DFT-r2SCAN gives a (0001)-cut slab of Cu3Sn (~8 Å thick, outermost Sn replaced by Ir) an electron work function of 4.92 eV.

DFT-PBEsol gives the orthorhombic RuIrNiCu(110) surface (Pmm2) (6.5 Å thin film) an electron work function of 5.18 eV.